First-principles data

an S vacancy with added 2 H near the interface of amorphous Al2O3 on monolayer MoS2, 1.5 Å into the monolayer MoS2 from interface 1; HSE06+D3(BJ) (remark: one site in one model; one charge is only metastable; this method missed its lab check); trap energy above the valence band of 1L MoS$_2$, 0/-1 transition: 2.24 eV
V_O + H near the interface of amorphous HfO$_2$ on single-layer MoS$_2$, 1.1 Å into the amorphous HfO2 from interface 1; HISS (remark: one site in one model; one charge is only metastable; includes a wider rearrangement of the stack; its depth differs with its charge; the same calculation in HSE06 missed its lab check); trap energy above the valence band of 1L MoS$_2$, +1/-2 transition: 2.44 eV; trap energy above the valence band of 1L MoS$_2$, -1/-2 transition: 2.49 eV
O vacancy near the a-SiO$_2$/monolayer-MoS$_2$ interface, 5.5 Å into the amorphous SiO2 from interface 2, at a site bonded to 2 Si; TASK (remark: one site in one model; one charge is only metastable; not converged with the cell's size; the same calculation in HSE06 missed its lab check); trap energy above the valence band of 1L MoS$_2$, +2/+1 transition: -0.21 eV; trap energy above the valence band of 1L MoS$_2$, +2/0 transition: -0.97 eV